First-principles data

| compound | symmetry | method | remark | highest optical phonon frequency at Γ [cm^-1] |
|---|---|---|---|---|
| AsB₄NP₂ | P3m1 | GFN1-xTB (tight binding) | without LO-TO splitting | 897 |
| CuCr5Se8 | F-43m | MACE-MPA-0 (machine-learned potential) | without LO-TO splitting | 254 |